Calculated properties

Calculations on HfCl4 adsorbed on a full inhibitor layer of butylphosphonic acid (bound by BuPO3H2 + OH* → PC4H10O3* + H2O; 3.4 per nm²) on a-SiO₂ (4.1 OH/nm²) (1.45 nm² surface unit cell) with HSE06-D3(BJ)//r²SCAN+rVV10 (remark: not checked against measurements; includes a rearrangement of the surface; one patch of a glass that a learned potential made; the slab has a lower form) yield an adsorption energy of the intact molecule, negative when bound of -2.02 eV.
With rev-vdW-DF2//r²SCAN+rVV10, we obtain for MoCl5 adsorbed on a full inhibitor layer of 1,3-dimethylimidazol-2-ylidene (bound by IMe → C5H7N2* + ½ H2; 2.6 per nm²) on bare Mo(110) (1.54 nm² cell) (remark: not checked against measurements) an adsorption energy of the intact molecule, negative when bound of -2.76 eV.
With optB88-vdW//r²SCAN+rVV10, we obtain for tricarbonyl(2,3-dimethylbutadiene)ruthenium adsorbed on a full inhibitor layer of acetylacetone (enol) (bound by Hacac → C5H7O2* + ½ H2; 3.4 per nm²) on pristine (100) surface of TiN (1.78 nm² surface unit cell) (remark: not checked against measurements; its electronic state is in doubt) an adsorption energy of the intact molecule, negative when bound of -0.64 eV.
Calculations on MoO2Cl2 adsorbed on a full inhibitor layer of acetic acid (bound by AcOH + OH* → C2H3O2* + H2O; 5.4 per nm²), less one molecule per cell, on a-Al₂O₃ (7.2 OH/nm²) (1.11 nm² surface unit cell) with r²SCAN+rVV10 (remark: not checked against measurements; one patch of a glass that a learned potential made; the reference layer relaxed to a lower form; the slab has a lower form) yield an adsorption energy of the intact molecule, negative when bound of -1.17 eV.
With optB88-vdW//r²SCAN+rVV10, we obtain for tricarbonyl(1,3-cyclohexadiene)ruthenium adsorbed on a full inhibitor layer of butanal (bound by butanal → C4H7O* + ½ H2; 3.8 per nm²) on bare Ru(0001) (1.57 nm² cell) (remark: not checked against measurements) an adsorption energy of the intact molecule, negative when bound of -0.87 eV.
Calculations on tetrakis(dimethylamido)hafnium adsorbed on a full inhibitor layer of benzotriazole (bound by benzotriazole + NH2* → C6H4N3* + NH3; 3.4 per nm²) on a-Si₃N₄ with 4.3 NH₂/nm² and 4.3 NH/nm² (1.16 nm² surface unit cell) with optB88-vdW//r²SCAN+rVV10 (remark: not checked against measurements; one patch of a glass that a learned potential made; the slab has a lower form) yield an adsorption energy of the intact molecule, negative when bound of -0.95 eV.
With r²SCAN+rVV10, we obtain for methoxo(methyl)bis(methylcyclopentadienyl)hafnium adsorbed on a full inhibitor layer of 3-hexyne (bound by hexyne → C6H9* + ½ H2; 2.7 per nm²), less one molecule per cell, on bare Cu(111) surface (1.48 nm² surface unit cell) (remark: not checked against measurements) an adsorption energy of the intact molecule, negative when bound of -1.03 eV.
Calculations on bis(cyclopentadienyl)ruthenium adsorbed on bare Pt(111) surface (1.07 nm² surface unit cell) with r²SCAN+rVV10 (remark: crowded by its periodic images; its electronic state is in doubt; the adsorbed molecule has a nearly broken bond) yield an adsorption energy of the intact molecule, negative when bound of -2.29 eV.
With HSE06-D3(BJ)//r²SCAN+rVV10, we obtain for tetrakis(dimethylamido)titanium adsorbed on Cu₂O(100) with bridging OH at an areal density of 5.6/nm², standing in for copper's native oxide (1.43 nm² surface unit cell) (remark: not checked against measurements) an adsorption energy of the intact molecule, negative when bound of -1.24 eV.
Calculations on tetrakis(dimethylamido)hafnium adsorbed on a full inhibitor layer of pyridine (bound by pyridine + H* → C5H6N*; 1.4 per nm²), less one molecule per cell, on a-TiO₂ (4.1 OH/nm²) (1.46 nm² surface unit cell) with optB88-vdW//r²SCAN+rVV10 (remark: not checked against measurements; one patch of a glass that a learned potential made) yield an adsorption energy of the intact molecule, negative when bound of -2.25 eV.
With r²SCAN+rVV10, we obtain for tricarbonyl(trimethylenemethane)ruthenium adsorbed on amorphous MoO₃ with an OH density of 4.1 nm⁻², as a model of native Mo oxide (1.46 nm² surface unit cell) (remark: not checked against measurements; one patch of a glass that a learned potential made) an adsorption energy of the intact molecule, negative when bound of -0.77 eV.
With rev-vdW-DF2//r²SCAN+rVV10, we obtain for butanoic acid adsorbed on bare W(110) surface (1.13 nm² surface unit cell) (remark: this method missed its lab check on desorption; the adsorbed molecule has a nearly broken bond) an adsorption energy of the intact molecule, negative when bound of -1.94 eV.
Calculations on HfI4 adsorbed on a full inhibitor layer of aniline (bound by aniline + OH* → C6H6N* + H2O; 4.2 per nm²), less one molecule per cell, on a-HfO₂ (6.7 OH/nm²) (1.19 nm² surface unit cell) with r²SCAN+rVV10 (remark: not checked against measurements; one patch of a glass that a learned potential made) yield an adsorption energy of the intact molecule, negative when bound of -0.69 eV.
Calculations on SnCl4 adsorbed on Si(110) covered by a monolayer of hydrogen (one atom bound to each uppermost Si) (1.25 nm² surface unit cell) with optB88-vdW//r²SCAN+rVV10 (remark: not checked against measurements) yield an adsorption energy of the intact molecule, negative when bound of -0.48 eV.
Calculations on PCl3 adsorbed on germanium (100) surface, 2×1 dimer reconstruction, with one hydrogen atom on each dimer atom (1.28 nm² surface unit cell) with HSE06-D3(BJ)//r²SCAN+rVV10 (remark: not checked against measurements) yield an adsorption energy of the intact molecule, negative when bound of -0.47 eV.
Calculations on tricarbonyl(cycloheptatriene)molybdenum adsorbed on AlN(0001) with a mixed 3:1 NH₂:NH₃ termination, one group on every top Al atom (1.00 nm² surface unit cell) with HSE06-D3(BJ)//r²SCAN+rVV10 (remark: not checked against measurements; the polar slab has an unscreened field) yield an adsorption energy of the intact molecule, negative when bound of -0.74 eV.